FeCo₂ in R3m, Al_Co defect (16-fold site), site fraction 1/16 by DFT-PBEsol → electronic DOS in a window of about ±0.4 eV centered on the Fermi energy 1.114 states/eV per atom, spin polarisation near the Fermi level -43.13 %, net spin magnetic moment per cell 41.29 μ_B, maximum atom-resolved spin moment 2.755 μ_B
PdSe2 in Pa-3, Re substituting for Pd, 1 in 8 by HSEsol → electronic DOS in a window of about ±0.4 eV centered on the Fermi energy 0.410 states/eV per atom
CrCo₅As in P4/mmm, neutral Cr_As defect, 28-atom supercell by MS0 (remark: doubtful) → electronic DOS in a window of about ±0.4 eV centered on the Fermi energy 0.463 states/eV per atom, spin polarisation near the Fermi level -14.54 %, net spin magnetic moment per cell 12.8 μ_B, maximum atom-resolved spin moment 2.428 μ_B
MgPt₂In in I4/mmm, neutral Pt_Mg defect, 32-atom supercell by r2SCAN+SOC → electronic DOS in a window of about ±0.4 eV centered on the Fermi energy 0.263 states/eV per atom